Computed values

Q: What does HSE06 on r²SCAN geometries give for a Ga atom (bonded to 4 O; 3.36 Å from the defect) at interstitial H (charge -1; as H on metal; nearest metals Zn at 1.6 Å, Zn at 1.8 Å, Zn at 3.3 Å, Ga at 3.4 Å and Ga at 3.7 Å) in amorphous InGaZnO4 of low density (5.24 g/cm³) (remark: such values missed their lab check; a learned potential made the glass; usually not the lowest form at this charge)?
A: The C_Q(⁷¹Ga) is 9.5 MHz.